- tetragonal Ag2Cu2BiSb (P-4m2): PBEsol+D3(BJ) density of states within about 0.4 eV of the Fermi level 0.367 states/eV per atom
- Cd7S2Se2Te3 (C2/m): HSE06 density of states within about 0.4 eV of the Fermi level 0.115 states/eV per atom
- trigonal ordered TiMoS2.5Te1.5 (P3m1), ε_[1-100] = +1.5%, uniaxial: r2SCAN+D3(BJ) density of states within about 0.4 eV of the Fermi level 0.393 states/eV per atom, energy relative to the unstrained cell 1.193 meV/atom, uniaxial stress, positive in tension 1.440 GPa
- monoclinic V2Pd8NiRu (C2/m): BEEF-vdW density of states within about 0.4 eV of the Fermi level 1.131 states/eV per atom
- monoclinic Hf2ZrTi3Al6 (C2/m): HSE06 density of states within about 0.4 eV of the Fermi level 0.577 states/eV per atom, highest zone-centre vibration of the computed cell 313.1 cm⁻¹, energy of mixing from HfTiAl2 and ZrTiAl2 in the P4/mmm structure 0.251 meV/atom
- TaNi2 (Fd-3m): r²SCAN density of states within about 0.4 eV of the Fermi level 1.202 states/eV per atom, highest zone-centre vibration of the computed cell 401.8 cm⁻¹
- orthorhombic FeCoGe4 (Cmmm): r2SCAN+rVV10 density of states within about 0.4 eV of the Fermi level 0.240 states/eV per atom, spin polarisation near the Fermi level 68.73 %, largest spin moment on one atom 0.810 μB
- monoclinic Nb2CoPd3 (C2): PBEsol density of states within about 0.4 eV of the Fermi level 0.879 states/eV per atom, shear modulus (Hill average) 75.41 GPa, Young's modulus (Hill average) 203.2 GPa, highest zone-centre vibration of the computed cell 255.6 cm⁻¹, energy of mixing from NbPd2 and NbCo2 in the Immm structure 57.91 meV/atom, Poisson's ratio (Hill average) 0.347
- Ag3SbO4 (P-43n), +2% uniaxial strain along [110], other dimensions held: optB88-vdW density of states within about 0.4 eV of the Fermi level 0.398 states/eV per atom
- tetragonal ordered Fe3Al0.5Ga0.5Si2 (I4/mmm): WC density of states within about 0.4 eV of the Fermi level 0.634 states/eV per atom
- trigonal LaY2Cd3 (P-3m1): SCAN density of states within about 0.4 eV of the Fermi level 0.838 states/eV per atom
- W2Ti2S7Se (P3m1), +1.5% biaxial strain in the (0001) plane: LDA density of states within about 0.4 eV of the Fermi level 0.311 states/eV per atom